First-principles data

amorphous GaZnO_x (Ga/Zn = 2/1), Ga atom (bonded to 4 O; 3.99 Å from the defect) at interstitial H (charge -1; as a hydroxyl; nearest metals Zn at 2.3 Å, Ga at 2.4 Å, Ga at 2.5 Å, Zn at 2.6 Å and Ga at 3.3 Å)
functional: LAK on r2SCAN geometries
remark: such values missed their lab check; a learned potential made the glass; it may ionize in a larger cell; metals trap two of the electrons
⁷¹Ga quadrupolar coupling constant C_Q: -11.0 MHz